Calculated properties

Sc2MgCo [P4/mmm] was studied in r2SCAN meta-GGA, where its theoretical band gap equals 0.00 eV.
Within HSE06 hybrid DFT, calcite-type SrCO3 [R-3c] is found to have a theoretical band gap of 6.56 eV.
Within HSE06 hybrid DFT, Ag₄MgP₂ [R3̄m, No. 166] is found to have a theoretical band gap of 0.00 eV.
Within HSE06 hybrid DFT, ZnCe₂BaN₄ [Cmcm, No. 63] is found to have a theoretical band gap of 2.19 eV.
Within HSE06 hybrid DFT, InBiO₃ [Pcca, No. 54] is found to have a theoretical band gap of 2.55 eV.
ZrCaGe₂O₇ [C2, No. 5] was studied in HSE06 hybrid DFT, where its theoretical band gap equals 6.00 eV.
Sc3Hf3MnSb2 [P-62m] was studied in r2SCAN meta-GGA, where its theoretical band gap equals 0.00 eV.
Within HSE06 hybrid DFT, Np₂TlBr₆ [C2/m, No. 12] is found to have a theoretical band gap of 1.05 eV.